{"compound": "wurtzite GaN", "space_group": "P63mc", "system": "As on N's site next to a vacancy of N, net spin 0 μB at charge +1 and 1 μB at charge 0, in a metastable form at charge +1", "method": "DFT (r2SCAN)", "remark": "such barriers missed their lab check, and real ones can be far lower", "classical electron-capture energy barrier from the crossing of the configuration-coordinate curves, initial charge +1 [eV]": 0.04, "ΔEb for e⁻ capture (Marcus), initial charge state +1 [eV]": 0.03, "ΔEb for hole capture, q = 0 (classical, from potential energy curves along the configuration coordinate) [eV]": 0.76, "nonradiative hole capture barrier in the Marcus approximation, charge state 0 before capture [eV]": 0.62}
{"compound": "monoclinic HfO2", "system": "complex formed by Ti at the Hf position and a N interstitial, M_tot = 0 μ_B at q = +3, M_tot = 1 μ_B at q = +2, metastable state at q = +3", "method": "DFT (r2SCAN)", "remark": "the host also self-traps holes; such barriers missed their lab check, and real ones can be far lower", "ΔEb for hole capture, q = +2 (classical, from potential energy curves along the configuration coordinate) [eV]": 0.09, "nonradiative hole capture barrier in the Marcus approximation, charge state +2 before capture [eV]": 0.09}